## TiCrGe (Pnma)
r²SCAN results
elastic constant (C44): 90.9 GPa
elastic constant (C55): 78.5 GPa
elastic constant (C66): 112 GPa

## Fe₂Pd₃Pt₂ (#12)
r²SCAN results
elastic constant (C11): 276 GPa
elastic constant (C12): 186 GPa
elastic constant (C13): 129 GPa
elastic constant (C22): 264 GPa
elastic constant (C23): 156 GPa
elastic constant (C33): 288 GPa

## As₂CPTi₄ (#164)
r²SCAN results
elastic constant (C11): 255 GPa
elastic constant (C12): 90.1 GPa
elastic constant (C13): 112 GPa
elastic constant (C33): 281 GPa
elastic constant (C44): 147 GPa
elastic constant (C14): 18.1 GPa

## Ca2AlSi2 (P4/mbm)
r²SCAN results
elastic constant (C11): 110 GPa
elastic constant (C12): 43.5 GPa
elastic constant (C13): 30.3 GPa
elastic constant (C33): 141 GPa
elastic constant (C44): 59.7 GPa
elastic constant (C66): 67.6 GPa